## BaAu2GeTe4 (space group I222)
DFT (LDA) results
remark: doubtful: the gap is so narrow that the bands may be crossed or inverted
calculated direct band gap: 0.061 eV

## CsMgTlTe2 (010) surface (space group C2/m), 9.4 Å film
HSEsol results
calculated direct band gap: 2.485 eV

## red copper oxide (100) surface (space group P43212), 3.7 Å film
WC results
remark: doubtful: a label or description may not fit the structure that was computed
calculated direct band gap: 0.512 eV
experiment: bulk Cu2O (Pn-3m): band gap = 2.1 eV (298 K)

## SiC (space group Amm2)
DFT-HSE06 results
calculated direct band gap: 1.102 eV
experiment: SiC (cubic, F-43m): smallest direct gap = 6.0 eV (300 K)

## CdZn4Se2Te3 (11-20) surface (space group R3m), 4.2 Å film
DFT-HSE06 results
calculated direct band gap: 3.172 eV

## Sr3AsBi (100) surface (space group Pmmn), 7.2 Å film
DFT-PBEsol results
remark: doubtful: the gap is so narrow that the bands may be crossed or inverted
calculated direct band gap: 0.042 eV

## BaInTaO5, (110) film, about 11 Å thick (on the ordered crystal's own axes), with Ra for the outermost Ba
DFT-HSE06 results
calculated direct band gap: 4.165 eV

## silver metaborate (100) surface (space group C2/c), 8.7 Å film
DFT-r2SCAN results
calculated direct band gap: 1.131 eV